[DFT-PBEsol] diffusion of the pair of substitutional Al and a vacancy on Ti sites along the (011) twin boundary in C54 TiSi2, lattice parameters labelled so that a < b < c (remark: not checked against measurements): segregation energy relative to the same defect in bulk TiSi2 (negative = favourable) = -0.92 eV